crystal  space group  system  method  remark  result
In3Lu  Pm-3m  hydrogen interstitial defect (H_{i})  MS2  in a cell of 8 atoms  interstitial hydrogen binding energy -0.64 eV; excess volume of the cell with one added H atom over the pristine cell 5.7 Å^3
BeF4Hg  Pmn2_1  -  DFT (r2SCAN)  -  shear modulus G 19 GPa; Young's modulus of elasticity 52 GPa
BaCs2O4Si  C2/m  -  DFT (r2SCAN)  -  decomposition energy ΔE_d (compound minus competing phases) -13 meV/atom
BBeDyRu  P2_12_12_1  neutral missing dysprosium atom (VDy), Dy-rich regime  DFT (r2SCAN)  -  energy of formation 4.28 eV
KNi2P4  I4/mmm  -  DFT (r2SCAN)  -  total magnetic moment per atom 0.00 μB/atom
KSbTe2Zr2  P-3m1  -  r2SCAN+rVV10  -  calculated E_gap 0.00 eV
OsPSb  Pmn2_1  -  DFT (r2SCAN)  -  total magnetic moment per atom 0.00 μB/atom
D022 NbPd3(1 1 4)  I4/mmm  -  DFT (r2SCAN)  -  work function 4.50 eV